DFT-HSE06 predicts that C interstitial near the interface of SiO2 on the (0001) and (000-1) faces of 4H-SiC, model 3 (1.9 Å into 4H-SiC from interface 1, Si face (0001) of 4H-SiC against SiO2, bonded to 1 C + 2 Si at charge +2 and to 4 Si at charge -2) (remark: one site in one model; the defect moves or rebonds away from this site; its depth differs with its charge; this method missed its lab check) has a transition level above valence band of 4H-SiC (+1/0) of 1.18 eV, a transition level below conduction band of 4H-SiC (+1/0) of 1.96 eV, a transition level above valence band of amorphous SiO2 (+1/0) of 3.65 eV, a transition level below conduction band of amorphous SiO2 (+1/0) of 3.82 eV, a transition level above valence band of 4H-SiC (0/-1) of 2.07 eV and a transition level below conduction band of 4H-SiC (0/-1) of 1.06 eV.
DFT-r2SCAN predicts that an O vacancy with added H near the interface of Al2O3 on 4H-SiC(0001) (0.8 Å into the amorphous Al2O3 from interface 1, the Si face, (0001), of 4H-SiC against Al2O3) (remark: one site in one model; one charge is only metastable; the glass itself may hold the carrier; the passivant doesn't stay bonded at the defect; the same calculation in HSE06 missed its lab check) has a transition level above valence band of 4H-SiC (+3/+1) of -0.22 eV and a transition level above valence band of 4H-SiC (+2/+1) of -0.80 eV.